## α-cristobalite SiO2(101) slab with 4.9 single Si–OH groups per square nanometer of surface, reaction O-WF5* + AcOH → O-WF4(OAc)* + HF (co-reactant's ligand exchange; following O-H* + WF6 → O-WF5* + HF; the grafted W is bonded to one O of the surface), 1.63 nm² surface cell
r2SCAN+rVV10 results
ε_HOMO of the starting slab relative to the vacuum level: -8.51 eV
vacuum-aligned lowest empty level of the slab before the surface reaction: -5.16 eV
outward dipole moment of the cell at the transition state relative to the unreacted surface: 0.29 e Å